Calculated properties

rev-vdW-DF2 predicts that the band of the O-H stretch of weakly hydrogen-bonded OH bonded to In and Si (one mode per cell) at the reacting site after the step O-SiMe3* + InMe3 → O-InMe2* + SiMe4 (earlier: SiMe3(NMe2) binds at O-H and loses NMe2 as HNMe2) on α-cristobalite SiO2(101) with 4.9 single silanols per nm² (1.6 nm² cell) (remark: the product may have lower forms) has a mean bond distance of the stretching bonds of 0.986 Å.
rev-vdW-DF2 gives the band of the symmetric N-H stretch of hydrogen-bonded NH2 bonded to Si (one mode per cell) at the reacting site after the step N-H* + HfCl4 → N-HfCl3* + HCl on β-phase Si3N4 (10-10) surface with areal densities of 4.5 NH2/nm² and 4.5 NH/nm² (in-plane cell area of 1.3 nm²) (remark: the product may have lower forms) a mean bond distance of the stretching bonds of 1.025 Å.
rev-vdW-DF2 predicts that the band of the Ga-O stretch of O bonded to Ga and Mo (mixed with the Mo-O stretch of O bonded to Ga and Mo; one mode per cell) at the reacting site after the step O-H* + MoO2Cl2 → O-MoO2Cl* + HCl on OH-terminated amorphous InGaZnO4 (6.9 OH nm⁻²) (in-plane cell area of 1.2 nm²) (remark: one small patch, and a learned potential made the glass; the product may have lower forms) has a mean bond distance of the stretching bonds of 1.840 Å.
PBEsol gives the band of the symmetric Ti-O stretch of O bonded to three Ru and Ti (mixed with the Ru-O stretch of O bonded to three Ru and Ti; one mode per cell) at the reacting site after the step Ti(NMe2)4 → Ti(NMe2)3* + NMe2* on Ru(0001) surface with a (2×2) overlayer of O in hcp hollows at 0.25 ML coverage (in-plane cell area of 1.0 nm²) (remark: the product may have lower forms) a mean bond distance of the stretching bonds of 1.974 Å.
PBEsol gives the band of the Si-H stretch of SiH bonded to three Si (4 modes per cell) beside the reacting site before the step GeCl4(g) → GeCl3* + Cl* (at two bonded surface atoms (bare Si and bare Si)) on otherwise hydrogen-terminated Si(110) surface (in-plane cell area of 1.3 nm²) a mean bond distance of the stretching bonds of 1.509 Å.
rev-vdW-DF2 predicts that the band of the symmetric Mo-O stretch of OH bonded to three Mo (one mode per cell) at the reacting site after the step H2O → OH* + H* (H2O dissociates at a bond to H) on Mo(110) bearing 0.5 ML O at threefold hollow sites in a (2×1) arrangement (in-plane cell area of 1.1 nm²) (remark: the product may have lower forms) has a mean bond distance of the stretching bonds of 2.139 Å.
PBEsol predicts that the band of the antisymmetric C-H stretch of CH3 bonded to N (the lower in wavenumber of 2 such; one mode per cell) at the reacting site after the step Hf(NEtMe)4 → Hf(NEtMe)3* + NEtMe* on unpassivated Ge(100) reconstructed into asymmetric dimers with p(2×2) periodicity (in-plane cell area of 1.3 nm²) (remark: another conformer than in r2SCAN+rVV10; the product may have lower forms) has a mean bond distance of the stretching bonds of 1.112 Å.
rev-vdW-DF2 gives the band of the C-H stretch of CH bonded to two C and Ru (5 modes per cell) at the reacting site after the step O-H* + RuCp2 → O-Ru(C5H5)* + CpH on hydroxylated (-111)-oriented monoclinic HfO2 surface with 2.3 × 10¹⁴ terminal and 2.3 × 10¹⁴ bridging OH per cm² (in-plane cell area of 1.3 nm²) (remark: the product may have lower forms) a mean bond distance of the stretching bonds of 1.090 Å.
r2SCAN+rVV10 predicts that the band of the symmetric C-H stretch of CH3 bonded to O (2 modes per cell) at the reacting site after the step O-H* + SiPh(OMe)3 → O-SiPh(OMe)2* + MeOH on hydroxylated α-Al2O3(0001), with 15.3 bridging OH per nm² (1.4 nm² cell) (remark: the product may have lower forms) has a mean bond distance of the stretching bonds of 1.094 Å and a longitudinal interatomic force constant (Cartesian IFC) of the bond of 29.4 eV/Å².
PBEsol predicts that the band of the antisymmetric C-H stretch of CH3 bonded to Al (2 modes per cell) at the reacting site before the step Cl* + AlMe2* → AlMe2Cl (earlier: AlMe2Cl monomer dissociates at its bond to Cl) on uncovered (111) face of iridium (in-plane cell area of 1.0 nm²) has a mean bond distance of the stretching bonds of 1.103 Å.